First-principles data

Task: estimate the Meep, on r2SCAN+U with the gap of HSE06 result for B-site ordered inverse spinel diiron nickel tetraoxide in P4<sub>1</sub>22, #91.
Answer: wire-grid extinction ratio at 193 nm 32.4 dB and wire-grid transmittance at 193 nm 28 %

Q: What does HSE06 give for Li4Ca2MgSi2N6 in C2/m?
A: The calculated least direct gap is 4.63 eV.